orthorhombic Zn2MgS2Te (100) (Imm2, no. 44) (t_film = 8.0 Å) was studied in TASK, where its ionization energy equals 5.5 eV.